Computed values

At the rev-vdW-DF2 level, the band of the rock of CH3 bonded to Si (mixed with the antisymmetric Si-C stretch of CH3 bonded to Si; the 2nd highest in wavenumber of 3 such; 2 modes per cell) at the reacting site after the step SiMe3(NMe2) → SiMe3* + NMe2* on clean (100) face of germanium with p(2×2)-ordered buckled dimers (1.3 nm² surface cell) (remark: the product may have lower forms) shows a harmonic vibrational frequency (intensity-weighted average) of 729 1/cm.
According to r2SCAN+rVV10, the band of the Si-O stretch of OH bonded to Hf and Si (one mode per cell) at the reacting site before the step O-Hf(OMe)3* + H2O → O-Hf(OH)(OMe)2* + MeOH (earlier: Hf(OMe)4 monomer binds at O-H and loses OMe as MeOH) on α-cristobalite SiO2(101) with 4.9 single silanols per nm² (1.6 nm² cell) (remark: such values missed their lab check in r2SCAN+rVV10) has a harmonic frequency of 853 1/cm and a ν̃_harm with H replaced by ²H of 858 1/cm.